DFT results

CCHCHCHCHC adsorbed on N-precovered Ir(111) with 3.9 N atoms per nm², periodic surface cell of 1.03 square nanometres
functional: rev-vdW-DF2
remark: the layer rearranges into a higher form than its reference, and a lower one may exist
minimum bond length from adsorbed-species carbon to surface iridium: 2.00 Å
longest carbon-carbon bond length in the adsorbate: 1.49 Å

Mo(N(CH₃)₂)4(NH₂)* → Mo(N(CH₃)₂)4* + NH₂* over Mo/N-terminated β-Mo₂N(001)
functional: rev-vdW-DF2
remark: this method missed its lab check
forward activation barrier from the adsorbed reactant: 0.93 eV

a Si dangling bond (backed by two Si and one Ge) near the interface of HfO2/SiO2 on Si0.75Ge0.25(001) strained to Si, 0.4 Å into the Si0.75Ge0.25 from interface 1, the upper (001) face of Si0.75Ge0.25 against SiO2, total charge 0, reaction: Si-H + H2O → Si-OH + H2
functional: RPBE
remark: one path at one site in one model; more than one step, with one saddle converged; not checked against measurements
relative energy of the transition structure (zero: neutral passivated defect alone + gaseous H₂O): 1.73 eV

clean NiSi(010) (Pnma setting, b the shortest axis), F atom (bonded to Si of the surface; one of 3 alike) of reacted ClF3 (split into Cl (on Si) and 3 × F (on Si)), at a coverage of 0.89/nm²
functional: r2SCAN ΔSCF on r2SCAN+rVV10 geometries
remark: not checked against measurements; the thin slab distorts; the surface is metastable, as it has a lower form; other products may be lower
ΔE_B(F 1s) + Φ(adsorbate-free surface), relative to the average over 3 F bonded to Cl in gaseous ClF₃: -3.61 eV
initial-state part of the F 1s shift (relative to F bonded to Cl in gaseous ClF3, a mean over 3 such atoms, after adding the adsorbate-free surface's work function): -1.57 eV
final-state (screening) part of the F 1s shift (relative to F bonded to Cl in gaseous ClF3, a mean over 3 such atoms, after adding the adsorbate-free surface's work function): -2.04 eV

monoclinic HfO₂(1̄11), OH-terminated with 2.3 terminal and 2.3 bridging groups per nm², where Br substitutes for OH at 0.8 per nm², recoil ejection of Hf from the surface, kick along the outward normal to the Hf atom, which has 6 Hf-O and 1 Hf-Br bonds to the surface and lies 2.12 Å below the highest atom, 1.31 nm² cell at 0 K, one trajectory after a recoil of 22.12 eV, the departing fragment being the kicked atoms with any ligands that hung on them, less any that have broken away
functional: r2SCAN molecular dynamics
decelerating force on the departing fragment at 11.8 fs: 6.32 eV/Å
decelerating force on the departing fragment at 22.3 fs: 7.48 eV/Å
decelerating force on the departing fragment at 34.3 fs: 7.69 eV/Å
decelerating force on the departing fragment at 49.3 fs: 8.12 eV/Å
decelerating force on the departing fragment at 67.3 fs: 7.49 eV/Å
decelerating force on the departing fragment at 94.3 fs: 5.42 eV/Å

NiSi₂ [Fm3̄m, #225], hydrogen trapped by the nickel vacancy, H at a site neighboring 2 Si
functional: RPBE on rescaled r2SCAN geometries
remark: not checked against measurements
binding energy E_b between the vacancy and the H interstitial (zero-point vibrations omitted, positive if binding is favourable): 0.68 eV
energy released when the vacancy captures an interstitial H atom (positive if exothermic, with r²SCAN zero-point correction): 0.65 eV

wurtzite AlN [P63mc], S on N's site next to a vacancy of Al, charge -1, spin 1/2, about C1 symmetry, nucleus: Al with 4 N at 1.87 to 1.90 Å, 1.87 Å from the atom with the most spin
functional: DD-PBE0 on HSE06 geometries
²⁷Al quadrupolar coupling constant: 3.93 MHz
spin density integrated over the atom's Voronoi cell: 0.001 electrons

orthorhombic (Pca2_1) ZrO₂(111) ferroelectric capacitor with Ru(0001) electrodes at zero bias, 6 cation planes thick, hcp Ru strained to fit the film, abrupt single-domain model, polarization counted from cubic fluorite, with 1/2 O added for each outermost cation at its top interface, polarized away from the top interface
functional: r2SCAN+rVV10
remark: not checked against measurements; includes any change in the interface's reconstruction
energy relative to the stoichiometric interface (O₂ reference at 0 K, uncorrected): -2.53 eV per O added

O substituting for N at the Σ7 (21-30) twin boundary in WC-type TaN, solute swapped for a N atom 3.3 Å from the plane of the boundary, one per 0.90 nm² of boundary area
functional: DFT (r2SCAN)
remark: not checked against measurements
E_seg vs. substitutional solute in bulk TaN (E_seg < 0: segregation favored): -0.85 eV

amorphous indium-zinc oxide (1:5 In:Zn), O atom (neighbours Zn at 1.99 Å (which has 4 O), Zn at 2.00 Å (4 O), Zn at 2.06 Å (4 O), In at 2.08 Å (5 O)), defect-free quenched configuration #3, spectral broadening 1 eV, measured ZnO peak used as the energy calibration standard
functional: r2SCAN with a full core hole
remark: not checked against measurements; a learned potential made the glass
oxygen K-edge photoabsorption cross section at peak 1 of 3: 0.93 Mb
absolute height of the 2nd of 3 peaks in the oxygen K-edge absorption spectrum: 1.15 Mb
peak absorption cross section σ_peak at the oxygen K edge (3rd peak out of 3): 0.38 Mb

wurtzite GaN [P6₃mc, #186], Mg-for-Ga substitution next to a Li-for-Ga substitution (MgGa–LiGa), charge -1, spin 1, about Cs symmetry, nucleus: Ga with 4 N at 1.90 to 1.96 Å, 3.93 Å from the atom with the most spin, mean of 2 alike
functional: DD-PBE0 on HSE06 geometries
nuclear quadrupole coupling constant (NQCC) of gallium-69: 18.5 MHz
spin density integrated over the atom's Voronoi cell: -0.005 electrons

Mo [Im-3m], ordered alloy with Ge on 1 of 16 Mo sites, neutral Mo15Ge cell of symmetry Pm-3m, in tension along [100], other stresses relaxed
functional: DFT (r2SCAN)
remark: not checked against measurements; earlier instabilities weren't tested
ideal tensile strength (ITS, first local maximum in true stress): 25.5 GPa
engineering strain corresponding to the ideal tensile strength: 12.5 %
ideal tensile strength change (σ_alloy − σ_host)/σ_host: -19.3 %